crystal	case	functional	remark	C 1s core-level binding energy (CLBE, from the surface's pre-adsorption vacuum level, aligned to one measured peak) [eV]
amorphous SiO2 with 4.1 OH per nm²	C atom (in C12H33HfN4; bonded to 3 H and C; C-C 1.53 Å; one of 3 alike) of reacted Hf(NEtMe)4 (turned into C12H33HfN4 (with H from the slab, on O)), coverage 0.69 per nm²	HSE06 ΔSCF on r2SCAN+rVV10 geometries	its lab check passed, but had no case like this; one small patch, and a learned potential made the glass; the surface is metastable, as it has a lower form; other products may be lower	289.54